Simulation summary

| Compound | Space group | System | Theory | Result | lab value |
|---|---|---|---|---|---|
| Pt$_2$Al$_3$ | P-3m1, No. 164 | - | r2SCAN | length of lattice vector a 4.209 Å; lattice constant c 5.195 Å; mass density 9.816 g/cm3; ⟨d$_{NN}$⟩ 2.514 Å | a = 4.209 Å (hexagonal); Pt2Al3 (phase not stated): density = 9.862 g/cm³ (phase stable below 1794 K, X-ray) |
| tetradymite (Bi$_2$Te$_2$S) | R-3m, No. 166 | - | r2SCAN+rVV10 | length of lattice vector a 4.257 Å; lattice constant c 30.43 Å; mass density 7.357 g/cm3; ⟨d$_{NN}$⟩ 3.016 Å; smallest first-neighbour distance of tellurium 3.031 Å; maximum distance from Te to its first-shell neighbors 3.031 Å | a = 4.238, c = 29.589 Å (tetradymite), density = 7.237 g/cm³ (tetradymite, natural mineral) |
| NaCdIrH$_6$ | F-43m, No. 216 | at 5 GPa | HSE06 | length of lattice vector a 6.791 Å; mass density 7.076 g/cm3; ⟨d$_{NN}$⟩ 1.820 Å; smallest first-neighbour distance of cadmium 2.401 Å; maximum distance from Cd to its first-shell neighbors 2.401 Å; dilatation ΔV/V -6.963 % | - |
| AlBNP | Pmm2 | - | r2SCAN | length of lattice vector a 2.797 Å; b-axis lattice constant 3.345 Å; lattice constant c 4.770 Å; mass density 3.079 g/cm3; ⟨d$_{NN}$⟩ 1.796 Å; smallest first-neighbour distance of aluminum 1.907 Å | - |
| ZnGaAlS2O2 | C2 | -2% biaxial strain in the (001) plane | HSE06 | length of lattice vector a 6.632 Å; b-axis lattice constant 9.116 Å; lattice constant c 4.904 Å; mass density 3.790 g/cm3; ⟨d$_{NN}$⟩ 1.945 Å; smallest first-neighbour distance of aluminum 1.767 Å | - |
| GaAlB$_2$N$_4$ | Amm2, No. 38 | -0.75% biaxial strain in the (001) plane | r2SCAN | length of lattice vector a 2.792 Å; b-axis lattice constant 5.578 Å; lattice constant c 8.386 Å; mass density 4.434 g/cm3; ⟨d$_{NN}$⟩ 1.689 Å; smallest first-neighbour distance of gallium 1.882 Å | - |
| scandium niobate | P2$_1$/c, No. 14 | - | r2SCAN | length of lattice vector a 5.703 Å; b-axis lattice constant 4.782 Å; lattice constant c 5.690 Å; mass density 4.698 g/cm3; ⟨d$_{NN}$⟩ 1.989 Å; lattice parameter β (conventional cell) 113.1 degrees | - |
| NbAgCo$_4$ | F-43m, No. 216 | - | PBEsol | length of lattice vector a 6.636 Å; mass density 9.923 g/cm3; ⟨d$_{NN}$⟩ 2.480 Å; average distance from Co to its 6 nearest neighbors 2.346 Å | - |
| Pb4CdTe5 | I4/m | - | HSE06 | length of lattice vector a 10.15 Å; lattice constant c 6.471 Å; mass density 7.873 g/cm3; ⟨d$_{NN}$⟩ 3.121 Å | - |
| zinc sulfide | P3m1, No. 156 | +0.8% biaxial strain in the (0001) plane | r2SCAN | length of lattice vector a 3.839 Å; lattice constant c 24.82 Å; mass density 4.087 g/cm3; ⟨d$_{NN}$⟩ 2.338 Å; smallest first-neighbour distance of sulfur 2.336 Å; maximum distance from S to its first-shell neighbors 2.345 Å | unstrained ZnS (phase not stated): density = 4 g/cm³ (powder, typical pigment grade) |
| Ca2Rh3As | R-3m | -0.5% biaxial strain in the (0001) plane | r2SCAN | length of lattice vector a 5.496 Å; lattice constant c 11.97 Å; mass density 7.381 g/cm3; ⟨d$_{NN}$⟩ 2.677 Å; smallest first-neighbour distance of rhodium 2.549 Å; maximum distance from Rh to its first-shell neighbors 3.141 Å | - |
| Cu$_2$ZnI$_4$ | I-42m, No. 121 | - | r2SCAN | length of lattice vector a 6.072 Å; lattice constant c 11.91 Å; mass density 5.294 g/cm3; ⟨d$_{NN}$⟩ 2.616 Å; smallest first-neighbour distance of iodine 2.613 Å; maximum distance from I to its first-shell neighbors 2.632 Å | - |
| AgSnGaF$_6$ | P312, No. 149 | at 10 GPa | r2SCAN | length of lattice vector a 5.676 Å; lattice constant c 4.232 Å; mass density 5.770 g/cm3; ⟨d$_{NN}$⟩ 1.977 Å; smallest first-neighbour distance of tin 2.323 Å; maximum distance from Sn to its first-shell neighbors 2.323 Å | - |
| Ga$_2$Al$_3$P$_5$ | R3m, No. 160 | at 4 GPa | r2SCAN | length of lattice vector a 3.814 Å; lattice constant c 46.71 Å; mass density 3.176 g/cm3; ⟨d$_{NN}$⟩ 2.334 Å | - |
| AlNb$_2$W$_3$ | P2/m, No. 10 | - | PBEsol | length of lattice vector a 4.398 Å; b-axis lattice constant 3.295 Å; lattice constant c 7.005 Å; mass density 13.15 g/cm3; ⟨d$_{NN}$⟩ 2.727 Å; average distance from W to its 8 nearest neighbors 2.757 Å | - |
| Ga$_6$AlAs$_7$ | I-4m2, No. 119 | - | r2SCAN | length of lattice vector a 4.012 Å; lattice constant c 39.60 Å; mass density 5.051 g/cm3; ⟨d$_{NN}$⟩ 2.454 Å | - |
| FeS | P63/mmc | - | r2SCAN | length of lattice vector a 3.334 Å; lattice constant c 5.082 Å; mass density 5.967 g/cm3; ⟨d$_{NN}$⟩ 2.306 Å; average distance from Fe to its 6 nearest neighbors 2.306 Å | FeS (P-62c): density = 4.84 g/cm³ (given as specific gravity) |
| K2MgCdAs2 | P-4m2 | - | r2SCAN | length of lattice vector a 4.543 Å; lattice constant c 7.875 Å; mass density 3.726 g/cm3; ⟨d$_{NN}$⟩ 2.986 Å | - |
| MnCoNi$_4$ | Pmm2, No. 25 | at 10 GPa | r2SCAN | length of lattice vector a 2.491 Å; b-axis lattice constant 3.434 Å; lattice constant c 7.424 Å; mass density 9.116 g/cm3; ⟨d$_{NN}$⟩ 2.428 Å; smallest first-neighbour distance of manganese 2.482 Å | - |
| HfZr$_2$SiC$_4$ | P3m1, No. 156 | -1.5% biaxial strain in the (11-20) plane | r2SCAN | length of lattice vector a 3.436 Å; lattice constant c 11.26 Å; mass density 6.208 g/cm3; ⟨d$_{NN}$⟩ 2.055 Å; smallest first-neighbour distance of silicon 1.875 Å; maximum distance from Si to its first-shell neighbors 2.093 Å | - |
| HfPt2O6 | P-31m | - | r2SCAN | length of lattice vector a 5.187 Å; lattice constant c 4.394 Å; mass density 10.78 g/cm3; ⟨d$_{NN}$⟩ 2.019 Å | - |
| Si$_5$C | Imm2, No. 44 | at 4.5 GPa | PBEsol | length of lattice vector a 3.480 Å; b-axis lattice constant 10.70 Å; lattice constant c 5.030 Å; mass density 2.703 g/cm3; ⟨d$_{NN}$⟩ 2.034 Å; smallest first-neighbour distance of silicon 1.884 Å | - |
| KNaZnTe$_2$ | I-4m2, No. 119 | - | r2SCAN | length of lattice vector a 4.568 Å; lattice constant c 15.11 Å; mass density 4.031 g/cm3; ⟨d$_{NN}$⟩ 3.046 Å; average distance from Na to its 4 nearest neighbors 2.848 Å | - |
| ScZrBi | I4/mmm, No. 139 | - | r2SCAN | length of lattice vector a 4.236 Å; lattice constant c 16.21 Å; mass density 7.882 g/cm3; ⟨d$_{NN}$⟩ 3.005 Å | - |
| Cs$_2$SnCl$_3$Br | I4mm, No. 107 | - | r2SCAN | length of lattice vector a 5.565 Å; lattice constant c 17.77 Å; mass density 3.443 g/cm3; ⟨d$_{NN}$⟩ 3.024 Å | - |
| NbMoN | P4/nmm, No. 129 | - | r2SCAN | length of lattice vector a 3.091 Å; lattice constant c 7.797 Å; mass density 9.045 g/cm3; ⟨d$_{NN}$⟩ 2.169 Å; smallest first-neighbour distance of nitrogen 2.152 Å; maximum distance from N to its first-shell neighbors 2.277 Å | a = 3.095, c = 7.799 Å |
| Mg2HgZnS4 | R3m | - | r2SCAN | length of lattice vector a 3.991 Å; lattice constant c 39.45 Å; mass density 4.055 g/cm3; ⟨d$_{NN}$⟩ 2.422 Å | - |
| SrW$_2$O$_6$ | C2/m, No. 12 | -0.5% biaxial strain in the (001) plane | HSE06 | length of lattice vector a 5.047 Å; b-axis lattice constant 8.759 Å; lattice constant c 5.674 Å; mass density 7.317 g/cm3; ⟨d$_{NN}$⟩ 1.958 Å; smallest first-neighbour distance of oxygen 1.868 Å | - |
| MgScCu$_2$ | Fm-3m, No. 225 | -2% biaxial strain in the (111) plane | r2SCAN | length of lattice vector a 6.292 Å; mass density 5.241 g/cm3; ⟨d$_{NN}$⟩ 2.701 Å; smallest first-neighbour distance of copper 2.697 Å; maximum distance from Cu to its first-shell neighbors 2.804 Å; lattice strain perpendicular to the (111) planes 1.314 % | - |
| KMg$_4$Sb$_3$ | P4/mmm, No. 123 | - | r2SCAN | length of lattice vector a 4.694 Å; lattice constant c 11.13 Å; mass density 3.397 g/cm3; ⟨d$_{NN}$⟩ 2.980 Å | - |
| LaRhSiN | P4/nmm | - | r2SCAN | length of lattice vector a 3.993 Å; lattice constant c 8.246 Å; mass density 7.172 g/cm3; ⟨d$_{NN}$⟩ 2.075 Å | - |
| SiCN$_2$ | Pmn2$_1$, No. 31 | +2% biaxial strain in the (001) plane | r2SCAN | length of lattice vector a 2.686 Å; b-axis lattice constant 4.516 Å; lattice constant c 6.032 Å; mass density 3.091 g/cm3; ⟨d$_{NN}$⟩ 1.547 Å; smallest first-neighbour distance of carbon 1.460 Å | - |